SiO2(101) (α-cristobalite, 4.9 single silanols/nm²), band of the Si-O stretch of OH bonded to Si and Y (one mode per cell) at the reacting site after the step Y-O-H* + HfCl4 → Y-O-HfCl3* + HCl (earlier: YCp3 binds at O-H and loses Cp as CpH, then H2O replaces the grafted group's Cp with OH, releasing CpH (twice)), 1.6 nm² surface cell by DFT-PBEsol (remark: not checked against measurements; another conformer than in r2SCAN+rVV10; one OH had gained or lost an atom beforehand, which the equation doesn't show; the product may have lower forms) → infrared intensity per cell for polarization perpendicular to the surface 7.6 km/mol
O/Ru(0001) at θ = 1/4 ML, hcp hollow sites, (2×2), band of the C-H stretch of CH bonded to two C and Ru (8 modes per cell) at the reacting site after the step RuCp2 → C10H9Ru* + H* (RuCp2 dissociates at a C-H bond of a ring), 1.0 nm² surface cell by DFT-PBEsol (remark: not checked against measurements; the product may have lower forms) → infrared intensity per cell for polarization perpendicular to the surface 3.2 km/mol